Simulation summary

the reaction SiHF2* → SiHF* + F* on Si-terminated PtSi(011) (axes b < a < c) by optB88-vdW//rev-vdW-DF2 (remark: the same calculation in rev-vdW-DF2 missed its lab check) => E_TS − E_IS, with the adsorbed reactant as initial state 0.62 eV
reaction Rh(acac)(CO)2* → Rh(acac)(CO)* + CO* on Rh(211), acac: acetylacetonate by optB88-vdW//rev-vdW-DF2 (remark: the same calculation in rev-vdW-DF2 missed its lab check) => E_TS − E_IS, with the adsorbed reactant as initial state 0.11 eV, apparent activation barrier, referenced to the gas-phase reactant -3.97 eV
reaction Ru(dmpd)2* → Ru(dmpd)* + dmpd* on Ru(10-15), dmpd: 2,4-dimethylpentadienyl by optB88-vdW//rev-vdW-DF2 (remark: the same calculation in rev-vdW-DF2 missed its lab check; DFT didn't follow the whole path) => E_TS − E_IS, with the adsorbed reactant as initial state 0.15 eV, apparent activation barrier, referenced to the gas-phase reactant -4.28 eV
reaction CH3NH* → CH2NH* + H* on Si-terminated ZrSi2(021) (axes c < a < b) by r2SCAN+rVV10//rev-vdW-DF2 (remark: the same calculation in rev-vdW-DF2 missed its lab check) => E_TS − E_IS, with the adsorbed reactant as initial state 1.50 eV
dissociation of adsorbed SiHI into adsorbed SiI and H on Mo(321) by rev-vdW-DF2 (remark: this method missed its lab check) => E_TS − E_IS, with the adsorbed reactant as initial state 0.02 eV
the reaction CH3N* → CH2N* + H* on Si-terminated MnP-type RhSi(011) (axes b < a < c) by rev-vdW-DF2 (remark: this method missed its lab check) => E_TS − E_IS, with the adsorbed reactant as initial state 0.41 eV
reaction SiN(C(CH3)(NCH(CH3)2))(CH(CH3)2)* → iPr-amd* + Si* on Cu(111), iPr-amd: N,N'-diisopropylacetamidinate by optB88-vdW//rev-vdW-DF2 (remark: the same calculation in rev-vdW-DF2 missed its lab check) => E_TS − E_IS, with the adsorbed reactant as initial state 0.83 eV
the reaction C2H4* → CH2CH* + H* on Si-terminated C49-TiSi2(021) (axes a < c < b) by RPBE//rev-vdW-DF2 => E_TS − E_IS, with the adsorbed reactant as initial state 1.05 eV, apparent activation barrier, referenced to the gas-phase reactant 0.53 eV
the reaction Co(tmeda)Cl2* → Co(CH3N(CH2)CH2CH2N(CH3)CH3)Cl2* + H* on Si-terminated CoSi2(111), tmeda: tetramethylethylenediamine by optB88-vdW//rev-vdW-DF2 (remark: the same calculation in rev-vdW-DF2 missed its lab check) => E_TS − E_IS, with the adsorbed reactant as initial state 1.05 eV, apparent activation barrier, referenced to the gas-phase reactant -0.95 eV
the reaction CH3N(CH)CH3* → CH3N(CH)CH2* + H* on Ir(111) by RPBE//rev-vdW-DF2 => E_TS − E_IS, with the adsorbed reactant as initial state 0.98 eV
reaction Al(iPr-amd)Cl* → Al(iPr-amd)* + Cl* on Al/Co-terminated CoAl(110), iPr-amd: N,N'-diisopropylacetamidinate by optB88-vdW//rev-vdW-DF2 (remark: the same calculation in rev-vdW-DF2 missed its lab check; the program warned about an electronic state) => E_TS − E_IS, with the adsorbed reactant as initial state 0.16 eV
the reaction AlHBr* → AlH* + Br* on Al-terminated Al3Ti(110) by RPBE//rev-vdW-DF2 => E_TS − E_IS, with the adsorbed reactant as initial state 0.29 eV